| crystal | space group | theory | remark | energy of mixing from CeIrGa3 and LaIrGa3 in the I4mm structure [meV/atom] |
|---|---|---|---|---|
| LaCeIr2Ga6 | Amm2 | HSE06 hybrid DFT | doubtful: it includes the strain energy of another functional's geometry | 5.515 |